crystal & space group & theory & scandium 3d density of states at the Fermi energy per eV per scandium atom & molybdenum 4d density of states at the Fermi energy per eV per molybdenum atom \\
\hline
ScMo₂ & Fd-3m & r2SCAN & 0.97 & 0.81 \\